DFT results

| Formula | Symmetry | observed | Functional | Result |
|---|---|---|---|---|
| C5H3N2Cl5 | P1, No. 1 | - | r2SCAN | cell volume per atom 17 Å³ per atom |
| Zr-Ti-Ga-Sn compound Zr2Ti3GaSn3 | P63/mcm, No. 193 | - | r2SCAN | formation energy -0.5 eV per atom |
| YSe2 (yttrium diselenide) | P21/c, No. 14 | - | r2SCAN | calculated density 5.88 g cm⁻³; E_compound − E_competing phases 24 meV/atom; cohesive energy of the solid 4.87 eV per atom |
| NaAgBr4 (sodium silver bromide) | P-1, No. 2 | - | HSE06 | calculated minimum direct band gap 1.17 eV |
| CsTlO2 (cesium thallium oxide) | R3m, No. 160 | - | HSE06 | calculated minimum direct band gap 2.25 eV |
| Li2CuGeO4 | P4/nmm, No. 129 | - | r2SCAN | maximum magnetic moment on an individual atom 0.63 Bohr magnetons; magnetic polarization J 0.00 T; energetic preference for ferromagnetism over the lowest-lying alternative ordering -29.9 meV per magnetic atom |
| BaFe2O4 (barium monoferrite) | Ama2, No. 40 | BaFe2O4 (hexagonal, P63/mmc): density = 4.78 g/cm³ (298 K, X-ray) | r2SCAN+U | calculated density 4.56 g cm⁻³; E_compound − E_competing phases 18 meV/atom |
| Mn-Pd-Pt compound MnPdPt | P4/mmm, No. 123 | - | r2SCAN | total magnetic moment per atom 0.0 Bohr magnetons per atom |
| HfMoI2Br5 | P2/c | - | r2SCAN+U+rVV10 | calculated density 4.55 g cm⁻³; E_compound − E_competing phases 35 meV/atom |
| VWC (vanadium tungsten carbide) | P3m1, No. 156 | - | r2SCAN | formation energy -0.3 eV per atom |
| TlPt2Se3 (thallium platinum selenide) | P-3m1, No. 164 | - | r2SCAN+rVV10 | calculated density 10.00 g cm⁻³; E_compound − E_competing phases -64 meV/atom; cohesive energy of the solid 4.28 eV per atom |
| BaCoTeO6 | P6322, No. 182 | - | r2SCAN+U | calculated density 5.39 g cm⁻³; E_compound − E_competing phases 0 meV/atom |